Calculated properties

DFT-r2SCAN predicts that ordered K1.5Na0.5CeO3 (space group C2/m, monoclinic) has a m*_DOS (electrons) of 15 m_0, an effective density of states at the conduction band edge at room temperature of 1.5e+21 cm^-3, a spacing of the two lowest CBs of 0.02 eV, an effective mass (holes) of 7.0 m_0, a mh* (DOS) of 13 m_0 and a 300 K effective density of valence-band states NV of 1.2e+21 cm^-3. DFT-r2SCAN predicts that RaGa(BO3)F2 (space group P6_3/m, hexagonal) has a m*_DOS (electrons) of 0.44 m_0, an effective density of states at the conduction band edge at room temperature of 7.4e+18 cm^-3, a spacing of the two lowest CBs of 1.40 eV, an effective mass (holes) of 3.8 m_0, a mh* (DOS) of 12 m_0 and a 300 K effective density of valence-band states NV of 1e+21 cm^-3. r2SCAN+U+rVV10 predicts that Ca3MnBr8 (space group R-3m) has a m*_DOS (electrons) of 0.73 m_0, an effective density of states at the conduction band edge at room temperature of 1.6e+19 cm^-3, an energy difference from the first conduction band to the next with the same spin of 0.12 eV, an effective mass (holes) of 2.0 m_0, a mh* (DOS) of 2.8 m_0 and a 300 K effective density of valence-band states NV of 1.2e+20 cm^-3. r2SCAN+U predicts that ZnCr2(PO4)2 (space group C2/c, monoclinic) has a m*_DOS (electrons) of 2.3 m_0, an effective density of states at the conduction band edge at room temperature of 8.7e+19 cm^-3, an energy difference from the first conduction band to the next with the same spin of 0.00 eV, an energy separation to the opposite-spin conduction band minimum of 0.15 eV, an effective mass (holes) of 18 m_0 and a mh* (DOS) of 9.6 m_0. DFT-r2SCAN gives Nd2ThS5 (space group Pnma) a m*_DOS (electrons) of 0.70 m_0, an effective density of states at the conduction band edge at room temperature of 1.5e+19 cm^-3, a spacing of the two lowest CBs of 0.40 eV, an effective mass (holes) of 0.98 m_0, a mh* (DOS) of 1.5 m_0 and a 300 K effective density of valence-band states NV of 4.7e+19 cm^-3. DFT-r2SCAN gives CsCuF4 (space group I4/mcm) a m*_DOS (electrons) of 15 m_0, an effective density of states at the conduction band edge at room temperature of 1.4e+21 cm^-3, a spacing of the two lowest CBs of 0.00 eV, an effective mass (holes) of 15 m_0, a mh* (DOS) of 20 m_0 and a 300 K effective density of valence-band states NV of 2.2e+21 cm^-3. r2SCAN+rVV10 predicts that CsInSnBr6 (space group P312) has a m*_DOS (electrons) of 1.1 m_0, an effective density of states at the conduction band edge at room temperature of 2.8e+19 cm^-3, a spacing of the two lowest CBs of 1.25 eV, an effective mass (holes) of 22 m_0, a mh* (DOS) of 20 m_0 and a 300 K effective density of valence-band states NV of 2.2e+21 cm^-3. DFT-r2SCAN predicts that Pb2Ac2O7 (space group Fd-3m) has a m*_DOS (electrons) of 0.28 m_0, an effective density of states at the conduction band edge at room temperature of 3.7e+18 cm^-3, a spacing of the two lowest CBs of 2.70 eV, an effective mass (holes) of 2.1 m_0, a mh* (DOS) of 4.8 m_0 and a 300 K effective density of valence-band states NV of 2.6e+20 cm^-3. r2SCAN+rVV10 gives Fr2IrCl6 (space group Fm-3m, cubic) a m*_DOS (electrons) of 2.6 m_0, an effective density of states at the conduction band edge at room temperature of 1.1e+20 cm^-3, an energy difference from the first conduction band to the next with the same spin of 2.23 eV, an effective mass (holes) of 9.6 m_0, a mh* (DOS) of 14 m_0 and a 300 K effective density of valence-band states NV of 1.3e+21 cm^-3. DFT-r2SCAN predicts that LiLa2OsO6 (space group P2_1/c, monoclinic) has a m*_DOS (electrons) of 3.2 m_0, an effective density of states at the conduction band edge at room temperature of 1.4e+20 cm^-3, an energy difference from the first conduction band to the next with the same spin of 0.12 eV, an effective mass (holes) of 3.4 m_0, a mh* (DOS) of 3.9 m_0 and a 300 K effective density of valence-band states NV of 1.9e+20 cm^-3. DFT-r2SCAN gives Gd3InO6 (space group R-3, rhombohedral) a m*_DOS (electrons) of 0.49 m_0, an effective density of states at the conduction band edge at room temperature of 8.7e+18 cm^-3, an energy difference from the first conduction band to the next with the same spin of 1.00 eV, an effective mass (holes) of 4.2 m_0, a mh* (DOS) of 8.7 m_0 and a 300 K effective density of valence-band states NV of 6.4e+20 cm^-3. r2SCAN+rVV10 gives AuAlBr3Cl (space group P1) a m*_DOS (electrons) of 0.52 m_0, an effective density of states at the conduction band edge at room temperature of 9.3e+18 cm^-3, a spacing of the two lowest CBs of 1.80 eV, an effective mass (holes) of 1.0 m_0, a mh* (DOS) of 2.4 m_0 and a 300 K effective density of valence-band states NV of 9.3e+19 cm^-3. r2SCAN+U+rVV10 gives BaPb2MnBr8 (space group P2/m) a m*_DOS (electrons) of 1.9 m_0, an effective density of states at the conduction band edge at room temperature of 6.4e+19 cm^-3, an energy difference from the first conduction band to the next with the same spin of 0.08 eV, an effective mass (holes) of 1.2 m_0, a mh* (DOS) of 1.5 m_0 and a 300 K effective density of valence-band states NV of 4.6e+19 cm^-3. DFT-r2SCAN predicts that LiO2 (space group Pbca, orthorhombic) has a m*_DOS (electrons) of 9.2 m_0, an effective density of states at the conduction band edge at room temperature of 7e+20 cm^-3, a spacing of the two lowest CBs of 0.00 eV, an effective mass (holes) of 3.0 m_0, a mh* (DOS) of 2.7 m_0 and a 300 K effective density of valence-band states NV of 1.1e+20 cm^-3. DFT-r2SCAN gives KSbBrF3 (space group P-1) a m*_DOS (electrons) of 0.95 m_0, an effective density of states at the conduction band edge at room temperature of 2.3e+19 cm^-3, a spacing of the two lowest CBs of 0.57 eV, an effective mass (holes) of 4.5 m_0, a mh* (DOS) of 8.8 m_0 and a 300 K effective density of valence-band states NV of 6.6e+20 cm^-3. DFT-r2SCAN gives β-Cu2P2O7 a m*_DOS (electrons) of 13 m_0, an effective density of states at the conduction band edge at room temperature of 1.1e+21 cm^-3, an energy difference from the first conduction band to the next with the same spin of 0.00 eV, an effective mass (holes) of 6.5 m_0, a mh* (DOS) of 11 m_0 and a 300 K effective density of valence-band states NV of 9.3e+20 cm^-3.